Calculated properties

| Formula | Symmetry | System | Theory | Result |
|---|---|---|---|---|
| CaZnSi | P63/mmc | - | DFT (r2SCAN) | current spin polarisation (positive for majority spin) 0.00 %; ωp,min over all directions 1.22 eV; highest Drude plasma frequency along any direction 1.67 eV; ρλ figure of merit 92.3 10⁻¹⁶ Ω m²; resistivity × electron MFP, best axis 91.5 10⁻¹⁶ Ω m²; resistivity–mean free path product along the least favorable axis 94.0 10⁻¹⁶ Ω m² |
| pyrite-type platinum diphosphide | - | (100) surface plane | DFT (r2SCAN) | surface energy γ 1.6 J/m2 |